First-principles data

PBEsol run on cobalt arsenide sulfide (No. 29), (010) face, 11.0 Å film (remark: doubtful: the gap is so narrow that the bands may be crossed or inverted) finished: theoretical E_g (direct) = 0.185 eV
PBEsol run on lanthanum iridium boride LaIr4B4 (No. 86), (001) face, 5.9 Å film finished: work function φ = 4.40 eV